First-principles data

| compound | space group | method | remark | photon energy hν at the 1 per micron onset of direct absorption [eV] | calculated energy difference ΔE (absorption onset minus band gap) [eV] | photon energy hν at the 10 per micron onset of direct absorption [eV] | α_direct at λ = 589 nm [per μm] | ideal solar conversion efficiency of a 0.5 micron thick PV cell without phonon-assisted absorption [%] |
|---|---|---|---|---|---|---|---|---|
| Ba3Sr2Cl10 | R-3m | r2SCAN+rVV10 shifted to the HSE06 gap | - | 7.09 | 0.39 | 7.50 | 0.00 | 0.0 |
| CrRhBr6 | No. 5 | r2SCAN+U+rVV10 shifted to the HSE06 gap | - | 2.85 | 0.17 | 3.10 | 0.00 | 6.1 |
| C8H9NO3 | No. 4 | r2SCAN+rVV10 shifted to the HSE06 gap | - | 3.40 | 0.00 | 3.62 | 0.00 | 1.7 |
| NaAcO2 | I41/amd | r2SCAN shifted to the HSE06 gap + SOC | - | 3.92 | 0.65 | 5.35 | 0.00 | 0.7 |
| Ca3FeRhO6 | No. 167 | r2SCAN+U shifted to the HSE06 gap | - | 3.00 | 0.16 | 3.19 | 0.00 | 4.5 |
| hexagonal dysprosium(III) oxide | - | r2SCAN shifted to the HSE06 gap | 4f levels left out | 6.00 | 0.25 | 6.27 | 0.00 | 0.0 |
| KSmSiSe4 | No. 4 | r2SCAN+rVV10 shifted to the HSE06 gap | 4f levels left out | 3.27 | 0.27 | 3.75 | 0.00 | 2.3 |
| Ca5PbBr12 | No. 12 | r2SCAN shifted to the HSE06 gap + SOC | - | 4.09 | 0.00 | 4.15 | 0.00 | 0.0 |
| Tl3Cr2Cl9 | No. 194 | r2SCAN+U+rVV10 shifted to the HSE06 gap | - | 3.67 | 0.09 | 4.54 | 0.00 | 0.7 |
| Kurrol's salt potassium metaphosphate | - | r2SCAN shifted to the HSE06 gap | - | 8.02 | 1.00 | 8.94 | 0.00 | 0.0 |
| AgSbCl4 | No. 15 | r2SCAN+rVV10 shifted to the HSE06 gap | - | 3.65 | 0.22 | 3.87 | 0.00 | 0.7 |
| (NH4)2Nd2(CO3)(C2O4)3·2H2O | No. 2 | r2SCAN+rVV10 shifted to the HSE06 gap | 4f levels left out | 5.15 | 0.23 | 6.24 | 0.00 | 0.0 |